When the Σ27 (115)[1-10] symmetric tilt grain boundary in bcc W is calculated with GGA-PBEsol (remark: not checked against measurements), the work of separation is 5.52 J/m².